r2SCAN gives VCo6Si in P4/mmm a volume-normalized absorption cross section of a small nanosphere in water (400–700 nm) of 11 μm²/μm³ and a volume-normalized absorption cross section of a small nanosphere in water (700–1350 nm) of 3.0 μm²/μm³.
r2SCAN gives C14 PrMn2 in P63/mmc an intensity reflection coefficient at 450 nm of 53 %, an intensity reflection coefficient at 550 nm of 57 %, an intensity reflection coefficient at 633 nm of 61 % and an intensity reflection coefficient at 650 nm of 62 %.
HSE06 predicts that MgV₂O₂F₆ in #5 has a calculated E_gap of 3.20 eV.
r2SCAN gives Mg₂ScNbN₄ in #10 a me* of 0.37 m0.